Simulation summary

Task: estimate the WC result for AlBMo MAB phase(001) surface (10.8 Å thick layer) (remark: doubtful: it includes the strain energy of another functional's geometry).
Answer: surface energy 3.1 J m-2

Q: What does TPSS give for the (110) surface of RbAu (Pm-3m) (8.9 Å film) (remark: doubtful: it includes the strain energy of another functional's geometry)?
A: The surface energy is 0.1 J m-2.

Task: estimate the WC result for PtSiSr(001) surface (P2₁3) (9.7 Å thick layer) (remark: doubtful: it includes the strain energy of another functional's geometry).
Answer: surface energy 1.4 J m-2

Q: What does GGA-PBE give for the (110) surface of Pt2Mo-type VNi2 (Immm) (10.3 Å film)?
A: The surface energy is 2.2 J m-2.

Q: What does MACE-MPA-0 (machine-learned potential) give for the (100) surface of NiZnAl4 (I422) (12.1 Å film)?
A: The surface energy is 1.0 J m-2.

Task: estimate the GGA-PBEsol result for tetragonal AsMn₂(001) surface (P4/nmm) (6.3 Å thick layer) (remark: doubtful: it includes the strain energy of another functional's geometry).
Answer: surface energy 1.3 J m-2

Task: estimate the PET-MAD-S 1.6 (machine-learned potential) result for O₂Sn(0001) surface (P3₁21) (8.3 Å thick layer).
Answer: surface energy 0.6 J m-2

Q: What does GGA-PBEsol give for TiW₄(110) surface (C2/m) (8.4 Å thick layer)?
A: The surface energy is 3.7 J m-2.

Task: estimate the GGA-PBEsol result for As₄In₅P(112̄0) surface (R3m) (8.6 Å thick layer).
Answer: surface energy 0.5 J m-2

Q: What does r2SCAN+rVV10 give for CHf₂N₂Zr(101̄0) surface (P3̄m1) (5.6 Å thick layer) (remark: doubtful: it includes the strain energy of another functional's geometry)?
A: The surface energy is 3.2 J m-2.

Q: What does MACE-MPA-0 (machine-learned potential) give for the (10-10) surface of Cd3SSe2 (P-3m1) (10.2 Å film)?
A: The surface energy is 0.4 J m-2.

Task: estimate the r²SCAN result for rock-salt LaSb(110) surface (Fm3̄m) (4.6 Å thick layer) (remark: doubtful: it includes the strain energy of another functional's geometry).
Answer: surface energy 0.9 J m-2

Q: What does r²SCAN give for h-O₃W(112̄0) surface (P6/mmm) (8.7 Å thick layer)?
A: The surface energy is 1.4 J m-2.

Task: estimate the MACE-MPA-0 (machine-learned potential) result for BeO₂Zn(110) surface (I4̄2d) (4.6 Å thick layer).
Answer: surface energy 1.2 J m-2

Q: What does GGA-PBE give for monoclinic GaInO₃(100) surface (19.0 Å thick layer) (remark: doubtful: it includes the strain energy of another functional's geometry)?
A: The surface energy is 0.4 J m-2.

Task: estimate the SevenNet-l3i5 (machine-learned potential) result for the (101) surface of Na4SSe (P4/mmm) (7.7 Å film).
Answer: surface energy 0.2 J m-2